crystal; symmetry; theory; alloy formation enthalpy from the Pm-3m parent compounds Y3AlN and Lu3AlN [meV atom⁻¹]
YLu2AlN; P4/mmm; MACE-MPA-0 (machine-learned potential); 4.505